Computed values

amorphous gallium zinc oxide with an atomic Ga:Zn ratio of 5:1, O atom (bonded to 3 Ga; 3.91 Å from the defect) at interstitial H (charge +1; as a hydroxyl; nearest metals Ga at 2.4 Å, Ga at 2.5 Å, Ga at 2.5 Å, Zn at 3.0 Å and Ga at 3.1 Å) | LAK on r²SCAN geometries (remark: such values missed their lab check; a learned potential made the glass) | quadrupole coupling C_Q of ¹⁷O: 4.14 MHz